OH⁻-mediated In–N bond scission in the InN model cluster In(OH)F(H<sub>2</sub>O)-NHIn(OH)<sub>2</sub>(H<sub>2</sub>O) in water, reactants plus 3 explicit H2O, etchant conc. 1 M, hydrolysis route | r2SCAN-D4/SMD//B3LYP-D4 (remark: this method missed its lab check; includes the metal's uptake of water; the metal may hold too few waters; forms with a further bridge, which can be much lower, were left out) | free energy of the pre-reaction complex with respect to the isolated reactants at 25 °C: -57.8 kJ/mol | Gibbs energy of the activated complex for indium–nitrogen bond rupture minus that of the isolated reactants at 25 °C: -3.7 kJ/mol | Gibbs free energy change from the separated reactants to the product complex at 25 °C: -41.3 kJ/mol